First-principles data

The reaction Sr(py)* + 2 F* → Sr vacancy + SrF2(py)(g) (py = pyridine) at a top Sr atom (originally bonded to 7 F) on SrF₂(111) (1.29 nm² supercell) was studied in r²SCAN+rVV10 (remark: not checked against measurements), where its etch product desorption energy equals 6.45 eV.

The reaction ZnH* + F* → Zn vacancy + ZnHF(g) at a top Zn atom (originally bonded to 4 F and 1 O) on fluorinated wurtzite ZnO (101̄0) surface with an F coverage of 11.9 nm⁻² (1.34 nm² supercell) was studied in RPBE//r²SCAN+rVV10 (remark: not checked against measurements; a state may be metastable; the surface is metastable, as it has a lower form), where its etch product desorption energy equals 0.86 eV.

Within rev-vdW-DF2//r²SCAN+rVV10, the reaction ZrI* + 3 F* → Zr vacancy + ZrF3I(g) at a top Zr atom (originally bonded to 6 F) on ZrF₄(1̄11) in the β phase (1.80 nm² supercell) (remark: not checked against measurements) is found to have an etch product desorption energy of 1.95 eV.

Within r²SCAN+rVV10, the reaction Al(OCH3)2* + F* → Al vacancy + AlF(OCH3)2(g) at a top Al atom (originally bonded to 4 F and 2 O) on amorphous AlOF (in a rebuilt form of the surface, 1.39 nm² cell) (remark: not checked against measurements; one site of one small amorphous model) is found to have an etch product desorption energy of 6.34 eV.

The reaction InH2* + F* → In vacancy + InH2F(g) at a top In atom (originally bonded to 6 F) on InF₃(011̄2) (1.17 nm² supercell) was studied in HSE06-D3(BJ)//r²SCAN+rVV10 (remark: not checked against measurements; a state may be metastable), where its etch product desorption energy equals 3.34 eV.

Within ωB97M-V//r²SCAN+rVV10, the reaction Al(HCOO)2* + F* → AlF(HCOO)2(g) at the added Al atom (originally bonded to 5 F) on α-AlF3(01-12) with one added AlF3 unit (1.92 nm² cell) (remark: not checked against measurements) is found to have an etch product desorption energy of 4.27 eV.

The reaction Ga(hfac)2* + F* → Ga vacancy + GaF(hfac)2(g) at a top Ga atom (originally bonded to 3 F and 2 O) on fluorinated β-Ga₂O₃(010) with 11.6 F/nm² (1.37 nm² supercell) was studied in ωB97M-V//r²SCAN+rVV10 (remark: not checked against measurements; a state may be metastable; the surface is metastable, as it has a lower form), where its etch product desorption energy equals 4.26 eV.

The reaction InH* + 2 F* → In vacancy + InHF2(g) at a top In atom (originally bonded to 3 O and 3 F) on fluorinated bixbyite In₂O₃(111) with 3.4 F/nm² (1.78 nm² supercell) was studied in ωB97M-V//r²SCAN+rVV10 (remark: not checked against measurements; a state may be metastable), where its etch product desorption energy equals 5.04 eV.

Within RPBE//r²SCAN+rVV10, the reaction AlI* + 2 F* → Al vacancy + AlF2I(g) at a top Al atom (originally bonded to 3 F and 3 O) on fluorinated α-phase Al₂O₃(0001) with 10.2 F per square nanometre (after surface restructuring, in a cell of 1.37 nm²) (remark: not checked against measurements; the starting site has a lower form; the surface has many rebuilt forms, and lower ones may exist) is found to have an etch product desorption energy of 2.55 eV.

The reaction La(hfac)2* + F* → La vacancy + LaF(hfac)2(g) at a top La atom (originally bonded to 9 F) on LaF₃(0001) (1.33 nm² supercell) was studied in rev-vdW-DF2//r²SCAN+rVV10 (remark: not checked against measurements; a state may be metastable), where its etch product desorption energy equals 4.71 eV.

The reaction Y(TMEDA)* + 3 F* → Y vacancy + YF3(TMEDA)(g) (TMEDA = tetramethylethylenediamine) at a top Y atom (originally bonded to 8 F) on YF3(010) (1.66 nm² cell) was studied in r²SCAN+rVV10 (remark: not checked against measurements), where its etch product desorption energy equals 5.60 eV.

Within r²SCAN+rVV10, the reaction Sn* + 4 F* → Sn vacancy + SnF4(g) at a top Sn atom (originally bonded to 5 O and 1 F) on fluorinated rutile SnO₂(110) slab with 9.3 surface F per nm² (1.29 nm² supercell) (remark: not checked against measurements; sensitive to the slab's thickness) is found to have an etch product desorption energy of 5.96 eV.

The reaction Zn(CH3)2* → Zn vacancy + Zn(CH3)2(g) at a top Zn atom (originally bonded to 5 F) on ZnF2(110) (1.65 nm² cell) was studied in r²SCAN+rVV10 (remark: not checked against measurements; a state may be metastable), where its etch product desorption energy equals 0.68 eV.

The reaction Mg(Me2amd)2* → Mg vacancy + Mg(Me2amd)2(g) (Me2amd = N,N'-dimethylacetamidinate) at a top Mg atom (originally bonded to 5 Cl) on MgCl2(10-14) (1.56 nm² cell) was studied in rev-vdW-DF2//r²SCAN+rVV10 (remark: not checked against measurements), where its etch product desorption energy equals 2.79 eV.

Within r²SCAN+rVV10, the reaction Hf(C2H5)3* + Cl* → Hf vacancy + HfCl(C2H5)3(g) at a top Hf atom (originally bonded to 4 O and 3 Cl) on chlorine-terminated m-HfO₂(1̄11) with a Cl surface density of 9.2 nm⁻² (1.31 nm² supercell) (remark: not checked against measurements; includes the strain of a crowded layer; may include a rearrangement of the surface) is found to have an etch product desorption energy of 1.61 eV.

Within ωB97M-V//r²SCAN+rVV10, the reaction Sc(NMe2)* + 2 F* → Sc vacancy + ScF2(NMe2)(g) at a top Sc atom (originally bonded to 5 F) on ScF₃(100) at its fivefold site (1.62 nm² supercell) (remark: not checked against measurements; a state may be metastable; the vacancy's form may be peculiar to r2SCAN+rVV10) is found to have an etch product desorption energy of 5.65 eV.

The reaction Hf(hfac)* + 3 F* → Hf vacancy + HfF3(hfac)(g) at a top Hf atom (originally bonded to 6 F) on HfF4(100) (1.52 nm² cell) was studied in ωB97M-V//r²SCAN+rVV10 (remark: not checked against measurements), where its etch product desorption energy equals 4.38 eV.

Within r²SCAN+rVV10, the reaction HfCl4* → Hf vacancy + HfCl4(g) at a top Hf atom (originally bonded to already come out onto the surface, 6.3 Å from its site, and has 6 F) on fluorinated (1̄11) facet of m-HfO₂ carrying 18.3 F per square nanometre (after surface restructuring, in a cell of 1.31 nm²) (remark: not checked against measurements; a state may be metastable; includes a rearrangement of the surface; the surface has many rebuilt forms, and lower ones may exist; the surface is metastable, as it has a lower form) is found to have an etch product desorption energy of 2.41 eV.

The reaction Ga(CH3)3* → Ga(CH3)3(g) at the added Ga atom (originally bonded to 6 F) on GaF3(01-12) with one added GaF3 unit (2.01 nm² cell) was studied in RPBE//r²SCAN+rVV10 (remark: not checked against measurements; a state may be metastable), where its etch product desorption energy equals 0.82 eV.

The reaction Cu(TMEDA)* + I* → Cu vacancy + CuI(TMEDA)(g) (TMEDA = tetramethylethylenediamine) at a top Cu atom (originally bonded to 3 I) on CuI(110) (1.52 nm² supercell) was studied in r²SCAN+rVV10 (remark: not checked against measurements; includes a rearrangement of the surface; the vacancy's form may be peculiar to r2SCAN+rVV10), where its etch product desorption energy equals 2.76 eV.

Within RPBE//r²SCAN+rVV10, the reaction Ni(NMe2)2* → Ni vacancy + Ni(NMe2)2(g) at a top Ni atom (originally bonded to 5 Cl) on NiCl2(10-14) (1.44 nm² cell) (remark: not checked against measurements; its electronic state is in doubt) is found to have an etch product desorption energy of 0.58 eV.

The reaction La(TMEDA)* + 3 Cl* → La vacancy + LaCl3(TMEDA)(g) (TMEDA = tetramethylethylenediamine) at a top La atom (originally bonded to 8 Cl) on LaCl₃(101̄0) (1.96 nm² supercell) was studied in RPBE//r²SCAN+rVV10 (remark: not checked against measurements; a state may be metastable), where its etch product desorption energy equals 0.52 eV.

Within RPBE//r²SCAN+rVV10, the reaction Zr(hfac)2* + 2 F* → Zr vacancy + ZrF2(hfac)2(g) at a top Zr atom (originally bonded to 6 F) on ZrF₄(100) in the β phase (1.54 nm² supercell) (remark: not checked against measurements; crowded by its periodic images) is found to have an etch product desorption energy of -1.09 eV.

Within rev-vdW-DF2//r²SCAN+rVV10, the reaction Co(py)* + 2 Cl* → Co vacancy + CoCl2(py)(g) (py = pyridine) at a top Co atom (originally bonded to 5 Cl) on CoCl₂(101̄4) (1.49 nm² supercell) (remark: not checked against measurements) is found to have an etch product desorption energy of 1.96 eV.

The reaction Li(CH3CN)* + F* → Li vacancy + LiF(CH3CN)(g) at a top Li atom (originally bonded to 5 F) on LiF(100) (1.18 nm² supercell) was studied in ωB97M-V//r²SCAN+rVV10 (remark: not checked against measurements), where its etch product desorption energy equals 3.56 eV.

Within RPBE//r²SCAN+rVV10, the reaction Zn(N2H4)2* + 2 Cl* → Zn vacancy + ZnCl2(N2H4)2(g) at a top Zn atom (originally bonded to 4 Cl) on (100) face of ZnCl₂ in the δ phase (1.82 nm² supercell) (remark: not checked against measurements) is found to have an etch product desorption energy of 0.73 eV.

Within RPBE//r²SCAN+rVV10, the reaction Cu(N2H4)2* + 2 Cl* → Cu vacancy + CuCl2(N2H4)2(g) at a top Cu atom (originally bonded to 4 Cl) on CuCl2(001) (1.67 nm² cell) (remark: not checked against measurements; a lower magnetic state may exist; a state may be metastable; its electronic state is in doubt) is found to have an etch product desorption energy of 0.49 eV.

The reaction HfBr3* + F* → Hf vacancy + HfFBr3(g) at a top Hf atom (originally bonded to 6 F) on a-HfOF₂ (1.39 nm² supercell) was studied in r²SCAN+rVV10 (remark: not checked against measurements; a state may be metastable; one site of one small amorphous model), where its etch product desorption energy equals 2.76 eV.